IGZO (space group R3m, rhombohedral), As substitutional on Zn (AsZn), ordered model, charge +3, no free-carrier scattering, averaged over directions / HSE06 (partly with r2SCAN force constants) + T-matrix and Boltzmann transport (remark: the same calculation in r2SCAN missed its lab check on dopants that give free carriers; the defect's scattering is probably a little low; the real, disordered material conducts heat much less well) / number density of defects degrading the 300 K lattice thermal conductivity by 50%: 3.7e+20 per cm³
C (space group Fd-3m), Zn on C's site, neutral, 2 unpaired electrons / HSE06 (partly with r2SCAN force constants) + T-matrix and Boltzmann transport (remark: the same calculation in r2SCAN missed its lab check; leaves out scattering by the defect's spin or reorientation; rough, as its spin state depends on the k-points) / number density of defects degrading the 300 K lattice thermal conductivity by 10%: 5.3e+17 per cm³ / number density of defects degrading the 300 K lattice thermal conductivity by 50%: 8.7e+18 per cm³